Calculations on an O atom (bonded to 3 In and 1 Zn; 3.81 Å from the defect) at interstitial H (charge +1; as a hydroxyl; nearest metals In at 2.8 Å, Zn at 2.9 Å, In at 3.0 Å, Zn at 3.0 Å and In at 3.1 Å) in low-density amorphous structure of InGaZnO4 at 5.24 grams per cubic centimetre with r²SCAN (remark: such values missed their lab check; a learned potential made the glass; includes a lasting rearrangement of the glass) yield a C_Q (e²qQ/h) of ¹⁷O of -2.71 MHz and an electric-field-gradient (EFG) asymmetry η of 0.65.